Simulation summary

- Cu (space group Fm-3m), free-standing 3.1 nm thick (111) film, 15 atomic layers, with 9 F atoms/nm² adsorbed in an ordered layer on the top face: r2SCAN relaxed interlayer spacing (layers 1 and 2 from the top) 2.042 Å, relaxed interlayer spacing (layers 2 and 3 from the top) 2.072 Å, relaxed interlayer spacing (layers 3 and 4 from the top) 2.068 Å
- a shorted capacitor of wurtzite AlN (0001) between O-ended RuO2(101) electrodes, 8 cation planes thick, rutile RuO2 strained to fit the film, single domain: TASK on r2SCAN+rVV10 geometries (remark: the same calculation in r2SCAN+rVV10 missed its lab check; an electrode reconstructed; an interface reacted; includes any change in the interface's bonding) change in the electron barrier on polarization switching (pointing away from the electrode minus toward it) 1.47 eV
- the reaction Ru(chd)(CO)3(g) → Ru(s) + chd(g) + 3 CO(g), chd: 1,3-cyclohexadiene: ωB97M(2) with measured sublimation enthalpies (remark: the same calculation in ωB97M-V missed its lab check) reaction enthalpy at 298 K 2.26 eV
- amorphous HfO2 surface bearing 6.7 OH groups per nm², reaction OH* + Hhfac → hfac* + H2O (Hhfac = hexafluoroacetylacetone (enol)), lateral cell area: 1.19 nm²: optB88-vdW//r2SCAN+rVV10 (remark: not checked against measurements; one patch of a glass that a learned potential made; other bonds change too) reaction energy (from the separated reactants to the adsorbed products) -2.11 eV, reaction energy (from the separated reactants to the separated products) -0.29 eV, desorption energy of the gaseous product 1.82 eV
- amorphous In-Ga-Zn oxide (In:Ga:Zn = 5:1:6), O atom (bonded to 2 In and 1 Zn; to 2 In and 2 Zn without the defect; 1.79 Å from the defect) at an O vacancy (charge +2; the missing O was bonded to 2 In and 2 Zn; nearest metals In at 2.5 Å, Zn at 2.6 Å, Zn at 2.6 Å, Zn at 2.6 Å and In at 2.7 Å): r2SCAN (remark: not checked against measurements; a learned potential made the glass; without the cell's charged background, about 0.2 eV higher per unit of positive charge; with the core hole its sign may differ) initial-state O 1s binding-energy shift (relative to its element's mean in the defect-free film) 0.10 eV, initial-state O 1s binding-energy shift (relative to the same atom without the defect) 0.06 eV
- pristine α-Al2O3(0001), F atom (bonded to Al of the surface) of reacted HF (split into F (on Al) and H (on O)), at a coverage of 0.73/nm²: PBEsol ΔSCF on r2SCAN+rVV10 geometries (remark: its lab check passed, but had no case like this; other products may be lower) core-level F 1s binding energy (from the vacuum level of the adsorbate-free surface, calibrated to one measured line) 689.61 eV
- bcc Mo(110) / bcc W(110) junction, lowest layer listed first, strain within 0.3%, close-packed rows parallel: PBEsol (remark: the same calculation in r2SCAN missed its lab check; an idealized interface) work of adhesion (between the lower Mo and the upper W) 6.74 J/m²
- amorphous SiO2 bearing 4.1 OH groups per square nanometer, C atom (in C3H9OSi; bonded to 3 H and Si; one of 2 alike) of the adsorbed product of the step O-H* + SiMe3(OMe) → O-SiMe2(OMe)* + CH4, at a coverage of 0.69/nm²: r2SCAN+rVV10 (remark: one small patch, and a learned potential made the glass; the surface is metastable, as it has a lower form; the product may have lower forms) bond length C-H 1.09 Å, bond length C-Si 1.84 Å, height above the adsorbate-free surface's top heavy atom 1.7 Å
- the aqueous equilibrium [MoF4(H2O)2]⁻ + F⁻ ⇌ [MoF5(H2O)]²⁻ + H2O: ωB97M-V/SMD//B3LYP-D4 with 12 explicit outer waters (remark: this method missed its lab check; the method's mean absolute error on like measurements is 1.8 log units) log10 of the binding constant at 25 °C -2.1, standard Gibbs energy of reaction at 25 °C 12.2 kJ/mol
- solid HfF4 (space group C2/c), etch reaction HfF4(s) + 2 CF3COOH(g) → HfF2(CF3COO)2(g) + 2 HF(g): r2SCAN+rVV10 overall reaction energy per atom removed 3.09 eV
- oxygen vacancy (V_O) close to the interface between amorphous ZrO2 and amorphous Al2O3, d = 4.1 Å from interface 2 into a-ZrO2, local coordination 3 × Zr: HSE06 (remark: one site in one model; a metastable level; the glass itself may hold the carrier; not converged with the cell's size; this method missed its lab check) transition level above valence band of amorphous ZrO2 (+1/0) 4.29 eV, transition level below conduction band of amorphous ZrO2 (+1/0) 0.78 eV, transition level above valence band of amorphous Al2O3 (+1/0) 3.91 eV, transition level below conduction band of amorphous Al2O3 (+1/0) 1.53 eV
- a-In–Ga–Zn–O with cation ratio In:Ga:Zn = 1:1:4, O atom (bonded to 4 Zn; 3.55 Å from the defect) at an O vacancy holding two H (charge +2; as one H on metal and a hydroxyl; the missing O was bonded to 4 Zn; nearest metals Zn at 2.0 Å, Zn at 2.3 Å, Zn at 2.3 Å, Zn at 2.3 Å and Zn at 3.5 Å): LAK on r2SCAN geometries (remark: such values missed their lab check; a learned potential made the glass) quadrupole coupling C_Q of ¹⁷O 0.67 MHz
- gas-phase oxidative addition RhCp + Si2H6 → Rh(SiH3)2Cp: ωB97M-V//ωB97X-D3(BJ) (remark: this method missed its lab check on activation energies) transition-state enthalpy at 298 K (relative to the separated reactants, triplet path, step 2 of 2) -124.4 kJ/mol
- P21/c monoclinic phase of ZrO2 with N dopants at 6.25% of anion sites and charge-neutralizing O vacancies at 3.12% of sites, Zr32O58N4 supercell, zero stress: r2SCAN+rVV10 (remark: not checked against measurements) mean optical permittivity 5.02
- interstitial H in amorphous InGaZnO4 (cooled at 3 K/ps), 168-atom sample no. 2: r2SCAN + transition-state theory (remark: a learned potential made the glass; not checked against measurements) ratio of the proton's diffusivity to the deuteron's (at 100 °C) 2.6, ratio of the proton's diffusivity to the deuteron's (at 200 °C) 1.9, ratio of the proton's diffusivity to the deuteron's (at 300 °C) 1.7, ratio of the proton's diffusivity to the deuteron's (at 400 °C) 1.5
- isolated system of one neutral argon atom and one neutral tungsten atom, lowest state identified, atoms colliding head-on, vs. initial relative kinetic energy: scalar-relativistic MP2 (remark: not checked against measurements) distance of closest approach (at 300 eV) 0.835 Å, distance of closest approach (at 1000 eV) 0.598 Å, distance of closest approach (at 3000 eV) 0.4239 Å
- polar orthorhombic (Pca21) Hf0.5Zr0.5O2 with Al on 12.5% of the cation sites and Nb on 12.5% of the cation sites, stress-free, one quasi-random Hf12Zr12Al4Nb4O64 cell: r2SCAN+rVV10 effective coordination number of Nb 5.9, mean bond length of Nb 2.011 Å, effective coordination number of O 3.1, mean bond length of O 2.075 Å
- SiO2 on Si0.5Ge0.5(001) strained to Si, Si dangling bond (backed by two Si and one Ge, a model of the Pb1 centre) near the interface, 1.0 Å into the Si0.5Ge0.5 from interface 1, total charge 0, reaction: Si• + H2 → Si-H + H: LC-ωPBE + transition-state theory with a kT/h prefactor (remark: one path at one site in one model; the same calculation in HSE06 missed its lab check) log10 of the zero-point-corrected forward rate per second (at 125 °C) -0.5, log10 of the zero-point-corrected forward rate per second (at 400 °C) 5.2, log10 of the zero-point-corrected reverse rate per second (at 125 °C) 10.3, log10 of the zero-point-corrected reverse rate per second (at 400 °C) 11.6
- reaction AlH3(N(CH3)3)* → AlH2(N(CH3)3)* + H* on Al/Sc-terminated Al3Sc(111) precovered with 16.4 Al per nm², simulation cell of 1.16 nm² in the surface plane: rev-vdW-DF2 (remark: this method missed its lab check on clean surfaces' barriers; the surface itself rearranges; the barrier may be too high, as the path starts above the reactants' lowest state) activation barrier from the adsorbed reactant 0.51 eV
- zinc-blende SiGe (space group F-43m), Pt on Si's site, an ordered alloy, in its lowest form at each charge: HSE06 (remark: the same atoms are lower as another defect; the spin is unsure; a charge isn't stable at this strain; not checked against measurements) transition level above the valence band top at -2% biaxial strain in the (001) plane in the most favourable orientation (+1/0) -0.013 eV
- wurtzite ZnO (space group P63mc), C migration by the vacancy mechanism, path: the lowest for long-range travel, on O's site, paired with a vacancy of O, charge 0: PBEsol (remark: not checked against measurements) migration barrier 1.66 eV
- the 180° domain wall on (11-20) in wurtzite Al0.917Ga0.083N, the armchair inversion boundary, one random arrangement of 240 sites: r2SCAN+rVV10 (remark: not checked against measurements) wall energy 306 mJ/m², mean barrier for the wall to move one step, held flat 316 mJ/m²
- interstitial In inside the layer in free-standing monolayer InSe: HSE06 most stable charge with Fermi level in mid gap 1 e, highest stable charge 1 e, lowest stable charge -1 e
- CaZnSn (space group P63/mmc), r2SCAN structure: PBEsol product ρλ of resistivity and mean free path (constant mean free path, along a) 57.6 ×10⁻¹⁶ Ω m², product ρλ of resistivity and mean free path (constant mean free path, along c) 188 ×10⁻¹⁶ Ω m², product ρλ of resistivity and mean free path (constant mean free path, from the conductivity's mean over directions) 74.9 ×10⁻¹⁶ Ω m²
- dissociation of adsorbed cyclo[C(CHCH3)CHCHCHCH] into cyclo[C(CHCH3)CCHCHCH]* and H* on Ni/Si-terminated NiSi(111): RPBE//rev-vdW-DF2 (remark: the surface itself rearranges) activation barrier from the adsorbed reactant 1.85 eV, energy of the transition state relative to the gas-phase reactant 0.89 eV
- thermal ALD process for CoSi with Co(CH2CHCH2)(CO)3 as the first precursor and SiH3N(CH3)2 as the second reactant on Co- and Si-co-terminated CoSi(100), doses: 10 Pa for 2 s then 100 Pa for 10 s, with 5 s purges: a mean-field microkinetic model on optB88-vdW//rev-vdW-DF2 (worse than guessing on published processes) (remark: this model missed its lab check; growth from the precursor alone may be false; the model has no sink for the precursor's carbon, so any that stays limits growth; no growth of CoSi, with solid C favoured; that may be false, as this functional puts deposition too far uphill; not yet steady) net Co growth per cycle (100 °C) 0.00 atoms/nm², net Si growth per cycle (100 °C) 0.0092 atoms/nm²
- the reaction CH2CHC* → CHCHC* + H* on Al-terminated θ-CuAl2(001): harmonic transition-state theory on r2SCAN+rVV10//rev-vdW-DF2 (remark: the same calculation in rev-vdW-DF2 missed its lab check on barriers) log10 of the forward rate constant in s⁻¹ (200 °C) -0.7, log10 of the forward rate constant in s⁻¹ (300 °C) 1.7, log10 of the forward rate constant in s⁻¹ (400 °C) 3.4, log10 of the backward rate constant in s⁻¹ (300 °C, per site at unit coverages) 6.7
- gaseous SiMeCl, name: chloro(methyl)silicon: ωB97M-V without VV10//ωB97X-D3(BJ) (remark: not checked against measurements) mean static electronic polarizability 8.86 Å³
- reaction Rh(Cp)* → Rh(cyclo[CCHCHCHCH])* + H* on Al/Rh-terminated RhAl(110): optB88-vdW//rev-vdW-DF2 (remark: the same calculation in rev-vdW-DF2 missed its lab check) activation barrier from the adsorbed reactant 1.47 eV
- hydroxylated monoclinic ZrO2(-111), with 4.5 bridging OH per nm², reaction O-H* + HfCl4 → O-HfCl3* + HCl at a full inhibitor layer of trimethoxy(propyl)silane (bound by Si(nPr)(OMe)3 + H* → SiC5H13O2* + CH4O; 2.3 per nm²), less one molecule per cell,, 1.33 nm² cell, gas at 10 Pa: transition-state theory on optB88-vdW//r2SCAN+rVV10 (remark: not checked against measurements; no saddle was found; the products lie above the transition state; with estimated vibrations) log10 of the net rate per site in s⁻¹, ignoring competing reactions (150 °C) 3.3, log10 of the net rate per site in s⁻¹, ignoring competing reactions (250 °C) 4.1, log10 of the net rate per site in s⁻¹, ignoring competing reactions (350 °C) 4.1
- scission of TiH(CH3)Cl2* into Ti(CH3)Cl2* and H* on γ-TiAl(110) terminated by Al: RPBE//rev-vdW-DF2 activation barrier from the adsorbed reactant 0.53 eV
- pristine RuAl (110) facet, N atom (bonded to 2 Ru and Al of the surface) of reacted NO (split into N (on Al and Ru) and O (on Al and Ru)), at a coverage of 1.00/nm²: r2SCAN on r2SCAN+rVV10 geometries (remark: other products may be lower) Bader charge of N (ground state) -1.07 e, Bader charge of N (with the core hole, counting its charge) -1.06 e, adsorbate's gain of Bader electrons with the core hole (which overstates the charge transfer) 1.00